Computed values

With Boltzmann equation in r²SCAN, we obtain for SrP3 (C2/m) (temperature: 600) an average lattice thermal conductivity at 600 K from the Boltzmann transport equation with r2SCAN of 1.42 W/(m K), a lattice thermal conductivity along the least conductive direction at 600 K (BTE, r2SCAN) of 1.16 W/(m K), a highest-to-lowest directional ratio of lattice thermal conductivity κ$_{l}$ at 600 K obtained by solving the BTE with r2SCAN force constants of 1.43, an average frequency-normalised phonon linewidth at 600 K (Boltzmann transport, r2SCAN) of 3.34 % and a fraction of the phonon thermal conductivity carried by interband tunneling at 600 K (r2SCAN BTE) of 15.22 %.
Calculations on zinc-blende beryllium selenide (F$\bar{4}$3m) (temperature: 600) with Boltzmann equation in r²SCAN+rVV10 yield an average lattice thermal conductivity at 600 K from the Boltzmann transport equation with r2SCAN of 53.83 W/(m K), a lattice thermal conductivity along the least conductive direction at 600 K (BTE, r2SCAN) of 53.83 W/(m K), a highest-to-lowest directional ratio of lattice thermal conductivity κ$_{l}$ at 600 K obtained by solving the BTE with r2SCAN force constants of 1.00, an average frequency-normalised phonon linewidth at 600 K (Boltzmann transport, r2SCAN) of 0.64 % and a fraction of the phonon thermal conductivity carried by interband tunneling at 600 K (r2SCAN BTE) of 0.39 %.
With Boltzmann equation in r²SCAN, we obtain for PtS (P42/mmc) (temperature: 600) an average lattice thermal conductivity at 600 K from the Boltzmann transport equation with r2SCAN of 33.10 W/(m K), a lattice thermal conductivity along the least conductive direction at 600 K (BTE, r2SCAN) of 32.65 W/(m K), a highest-to-lowest directional ratio of lattice thermal conductivity κ$_{l}$ at 600 K obtained by solving the BTE with r2SCAN force constants of 1.02, an average frequency-normalised phonon linewidth at 600 K (Boltzmann transport, r2SCAN) of 0.51 % and a fraction of the phonon thermal conductivity carried by interband tunneling at 600 K (r2SCAN BTE) of 0.27 %.
Calculations on zinc-blende InAs (F-43m) (temperature: 600) with Boltzmann equation in r²SCAN+rVV10 yield an average lattice thermal conductivity at 600 K from the Boltzmann transport equation with r2SCAN of 10.71 W/(m K), a lattice thermal conductivity along the least conductive direction at 600 K (BTE, r2SCAN) of 10.71 W/(m K), a highest-to-lowest directional ratio of lattice thermal conductivity κ$_{l}$ at 600 K obtained by solving the BTE with r2SCAN force constants of 1.00 and an average frequency-normalised phonon linewidth at 600 K (Boltzmann transport, r2SCAN) of 2.32 %.
Calculations on B3 aluminum arsenide (temperature: 600) with Boltzmann equation in r²SCAN yield an average lattice thermal conductivity at 600 K from the Boltzmann transport equation with r2SCAN of 40.67 W/(m K), a lattice thermal conductivity along the least conductive direction at 600 K (BTE, r2SCAN) of 40.67 W/(m K), a highest-to-lowest directional ratio of lattice thermal conductivity κ$_{l}$ at 600 K obtained by solving the BTE with r2SCAN force constants of 1.00, an average frequency-normalised phonon linewidth at 600 K (Boltzmann transport, r2SCAN) of 0.70 % and a fraction of the phonon thermal conductivity carried by interband tunneling at 600 K (r2SCAN BTE) of 0.00 %.